We ran r²SCAN+rVV10 on SiH4 adsorbed on Ir(111), with a quarter layer of O in fcc hollows (2×2) (coverage 0.98 per nm², intact) (remark: at best metastable, as a reacted form is lower in r2SCAN+rVV10) and found that its shortest nonbonded Si···Ir distance between adsorbate Si and surface Ir is 3.85 Å and its largest change in silicon-hydrogen bond length on adsorption is 0.004 Å.
We ran r²SCAN+rVV10//rev-vdW-DF2 on chd adsorbed on Ru(0001) precovered with 2.9 tmm per nm² (1.02 nm² cell, chd: 1,3-cyclohexadiene, tmm: trimethylenemethane) (remark: the same calculation in rev-vdW-DF2 missed its lab check on clean surfaces; it binds differently on the clean surface) and found that its coverage-induced change in adsorption energy from the clean surface (positive if weaker) is 2.43 eV.
When dissociative ionization of gaseous AlCl2(NSi2H6) by electron impact to give AlCl2, rearranged NSi2H6⁺ and 2 outgoing electrons is calculated with ωB97M-V//ωB97X-D3(BJ) (remark: not checked against measurements), the thermochemical threshold at 0 K is 10.58 eV.
When niobium (Nb) in Im-3m (in shear on (112) along [-1-11], other stresses relaxed) is calculated with DFT (r2SCAN) (remark: the structure may change to another form before the highest stress), the frequency of the softest non-translational phonon mode in a small supercell under 21% shear strain (negative values denote imaginary modes) is 1.20 THz.
When interstitial Mg in alpha-germanium selenide in Pnma is calculated with r²SCAN+rVV10 (remark: the guest may have taken a host atom's site; this charge state isn't settled), the QTAIM charge of the Mg atom with the defect in the 0 charge state is 1.62 e.
When Co_2 adsorbed on Si(100)-(2×1) with every dimer terminated as NH$_{2}$–Si–Si–H and all NH$_{2}$ ends on the same side of the row (lowest form found, including any reaction with the surface) is calculated with r²SCAN+rVV10 (remark: this method missed its lab check; an atom lies within the surface; it reacts with the surface, and a lower structure may well be missing; the reference is hcp Co, though this method puts fcc lower), the E/atom above the bulk metal is 1.19 eV.
When a C atom (in a molecule with no bond to the surface; bonded to 2 H and 2 C; one of 2 alike) of intact adsorbed (benzene)(1,3-cyclohexadiene)ruthenium on α-cristobalite SiO2(101) with 4.9 single silanols per nm² (coverage 0.61 per nm²) is calculated with r²SCAN on r²SCAN+rVV10 geometries, the Bader charge on C in the ground state is 0.05 e, the final-state partial charge on C from Bader analysis, including the charge of the core hole is -1.07 e and the change in adsorbate Bader electron population from the ground state to the core-hole state (overestimates electron transfer) is 0.05.
We ran optB86b-vdW on 2L-SnS$_{2}$ (antiparallel, AbC AcB → AbC BaC sliding) (under a vertical pressure of 1 GPa, sites lettered from the bottom, anions in capitals) (remark: not checked against measurements; sensitive to the choice of valence shells) and found that its energy per unit length of a shear soliton (FK model) is 0.927 eV/nm, its tensile-type domain boundary energy (Frenkel-Kontorova) is 1.502 eV/nm and its domain wall (DW) width (tensile type, Frenkel-Kontorova estimate) is 4.55 nm.